DFT results

We ran r²SCAN+rVV10 on Y3Bi2As in I4/mmm and found that its worst-axis ρ0λ is 92.9 ×10⁻¹⁶ Ω m².